DFT results

We ran r2SCAN on Ba7GdZr2Ti6O23N in Cm and found that its bulk modulus B is 120 GPa.
We ran r2SCAN on LaSiBO5 in P31 and found that its bulk modulus B is 149 GPa.
Experiment gives As2Se3 (amorphous) a bulk modulus of 14 GPa (adiabatic). When As2Se3 (diarsenic triselenide) in Pna2_1 is calculated with r2SCAN+D4, the bulk modulus B is 15 GPa.
We ran r2SCAN on Sn5Ni2 in P4/nmm and found that its bulk modulus B is 83 GPa.
When TaRhO4 in I4_1md is calculated with r2SCAN, the bulk modulus B is 249 GPa.
We ran r2SCAN on RhNiP6 in C2/m and found that its bulk modulus B is 138 GPa.
We ran r2SCAN on Mo3Mg in P4/nmm and found that its bulk modulus B is 129 GPa.
We ran r2SCAN+rVV10 on Y7SbI24 in R3 and found that its bulk modulus B is 12 GPa.
We ran r2SCAN on VTiC in R-3m and found that its bulk modulus B is 183 GPa.
When Al2BeSiN4 in Pna2_1 is calculated with r2SCAN, the bulk modulus B is 220 GPa.
We ran r2SCAN on SnZrSr2O6 in P2_1/c and found that its bulk modulus B is 163 GPa.
We ran r2SCAN on V5Mn4FeCu2 in Pmma and found that its bulk modulus B is 107 GPa.